compound & space group & measured & method & remark & result \\
\hline
Fe2OS & R3m & - & PBE & - & ρ_calc 5.653 g/cc; mean distance to the closest neighbouring atom 2.236 Å; unit-cell edge length a 3.044 Å; cell parameter along the c axis 17.54 Å; average Fe-site bond length (6 nearest neighbors) 2.290 Å \\
indium(I) oxide & Pn-3m & In2O (phase not stated): density 6.99 g/cm³ & PBE & - & ρ_calc 6.012 g/cc; mean distance to the closest neighbouring atom 2.225 Å; unit-cell edge length a 5.139 Å; average In-site bond length (2 nearest neighbors) 2.225 Å \\
Ta3SbO10 & Pm & - & PBE & - & ρ_calc 6.916 g/cc; mean distance to the closest neighbouring atom 1.942 Å; unit-cell edge length a 6.851 Å; unit-cell parameter b 3.876 Å; cell parameter along the c axis 7.770 Å; β angle of the conventional unit cell 106.4 degrees \\
half-Heusler BiFeNb & - & - & r2SCAN & - & ρ_calc 10.75 g/cc; mean distance to the closest neighbouring atom 2.618 Å; unit-cell edge length a 6.046 Å; average Bi-site bond length (4 nearest neighbors) 2.618 Å \\
Pt3CrSi4 & R3 & - & PBEsol & - & ρ_calc 11.51 g/cc; mean distance to the closest neighbouring atom 2.463 Å; unit-cell edge length a 6.827 Å; cell parameter along the c axis 8.034 Å; average Pt-site bond length (13 nearest neighbors) 2.749 Å \\
Co3Zr3Ge2Si & P-6 & - & PBEsol & - & ρ_calc 7.777 g/cc; mean distance to the closest neighbouring atom 2.516 Å; unit-cell edge length a 6.315 Å; cell parameter along the c axis 3.856 Å; average Zr-site bond length (15 nearest neighbors) 2.956 Å \\
LaVO2S & P4/mmm & - & PBE & not the ground state & ρ_calc 5.691 g/cc; mean distance to the closest neighbouring atom 2.222 Å; unit-cell edge length a 3.970 Å; cell parameter along the c axis 4.702 Å; average V-site bond length (4 nearest neighbors) 1.985 Å \\
NaLaAl2As2 & Pm & - & PBE & - & ρ_calc 4.087 g/cc; mean distance to the closest neighbouring atom 2.707 Å; unit-cell edge length a 5.795 Å; unit-cell parameter b 4.173 Å; cell parameter along the c axis 6.193 Å; β angle of the conventional unit cell 97.16 degrees \\
CrNdLaO4 & I4mm & - & PBEsol & - & ρ_calc 6.858 g/cc; mean distance to the closest neighbouring atom 2.182 Å; unit-cell edge length a 3.967 Å; cell parameter along the c axis 12.28 Å; average Cr-site bond length (4 nearest neighbors) 1.983 Å \\
calcium titanium oxide & Pm-3m & a = 3.897 Å (cubic perovskite, high-temperature phase, above 1634 K); CaTiO3 (perovskite, Pnma): density 4020 kg/m³ & PBE & - & ρ_calc 3.841 g/cc; mean distance to the closest neighbouring atom 2.105 Å; unit-cell edge length a 3.888 Å; average Ca-site bond length (12 nearest neighbors) 2.749 Å \\
TaO4 & P4/mcc & - & r2SCAN & - & ρ_calc 7.723 g/cc; mean distance to the closest neighbouring atom 1.625 Å; unit-cell edge length a 4.427 Å; cell parameter along the c axis 5.374 Å; average O-site bond length (5 nearest neighbors) 2.101 Å \\
PbGe3 & P-4m2 & - & PBEsol & - & ρ_calc 6.528 g/cc; mean distance to the closest neighbouring atom 2.557 Å; unit-cell edge length a 4.218 Å; cell parameter along the c axis 6.077 Å; average Pb-site bond length (4 nearest neighbors) 2.693 Å \\
sodium niobium oxide & Amm2 & NaNbO3 (orthorhombic, Pbcm): density 4.55 g/cm³ & PBEsol & - & ρ_calc 4.407 g/cc; mean distance to the closest neighbouring atom 2.016 Å; unit-cell edge length a 3.912 Å; unit-cell parameter b 5.595 Å; cell parameter along the c axis 5.644 Å; average Na-site bond length (12 nearest neighbors) 2.806 Å \\
SnZrPb2O6 & Pmm2 & - & PBE & - & ρ_calc 8.168 g/cc; mean distance to the closest neighbouring atom 2.126 Å; unit-cell edge length a 4.177 Å; unit-cell parameter b 5.864 Å; cell parameter along the c axis 5.978 Å; average Sn-site bond length (6 nearest neighbors) 2.094 Å \\
MgSnO2 & P3m1 & - & PBE & - & ρ_calc 4.534 g/cc; mean distance to the closest neighbouring atom 2.076 Å; unit-cell edge length a 3.369 Å; cell parameter along the c axis 6.522 Å; average Sn-site bond length (4 nearest neighbors) 2.416 Å \\
In3AlS4 & I-42m & - & PBEsol & - & ρ_calc 4.470 g/cc; mean distance to the closest neighbouring atom 2.521 Å; unit-cell edge length a 7.693 Å; cell parameter along the c axis 6.273 Å; average S-site bond length (2 nearest neighbors) 2.383 Å \\